Simulation summary

| compound | space group | system | functional | remark | VBM depth below vacuum [eV] |
|---|---|---|---|---|---|
| LuCu2O4 | #88 | (211) facet, terminated by O over Cu, from the bulk band edges | HSE06 | - | 6.16 |
| Pb3Bi2S6 | C2/m | (001) surface, ending in S over Pb, from the bulk band edges | HSE06 | - | 5.39 |
| TlSmSe2 | R-3m | (10-14) surface, ending in Se over TlSm, from the bulk band edges | r²SCAN+rVV10 | 4f levels left out | 4.23 |
| Sr4RhTaO8 | #65 | (010) facet, terminated by 2 O over 2 Sr, from the bulk band edges | HSE06 | - | 3.82 |
| RbNaO | #129 | (100) facet, terminated by a half-occupied layer of RbNaO over RbNaO, from the bulk band edges | r²SCAN | - | 2.32 |
| GdAl22O34 | #2 | (001) facet, terminated by GdO2 over 2 Al, from the bulk band edges | r²SCAN | - | 3.11 |
| Ba2Mg12Sn7 | #147 | (11-20) facet, terminated by a half-occupied layer of Ba2Sn over Mg, from the bulk band edges | HSE06 | - | 3.09 |
| Cu3In3SiSe8 | P-4 | (110) surface, ending in Cu2In2Se4 over 2 Se, from the bulk band edges | HSE06 | - | 6.01 |
| CuGeO3 | R-3 | (11-20) surface, ending in O over O and Ge, from the bulk band edges | r²SCAN | - | 7.40 |
| UTe4Br5 | P-1 | (001) surface, ending in Br over Te, from the bulk band edges | r²SCAN+rVV10 | - | 5.70 |
| Nb2RuPtSn2 | #122 | (101) facet, terminated by a half-occupied layer of Pt over NbSn and Ru, from the bulk band edges | HSE06 | - | 4.86 |
| perovskite lanthanum rhodate | - | (100) facet, terminated by 2 O over La, from the bulk band edges | HSE06 | - | 5.27 |
| Cu2InAlSe4 | #82 | (101) facet, terminated by Cu over Se, from the bulk band edges | r²SCAN | - | 5.18 |
| HfGe2O6 | #15 | (100) facet, terminated by O over O and Ge, from the bulk band edges | r²SCAN | - | 8.44 |
| Na3As | P63/mmc | (10-10) surface, ending in half a plane of Na over Na2As, from the bulk band edges | HSE06 | - | 2.95 |
| SrSiN2 | #14 | (100) facet, terminated by Sr over 2 N, from the bulk band edges | r²SCAN | - | 2.21 |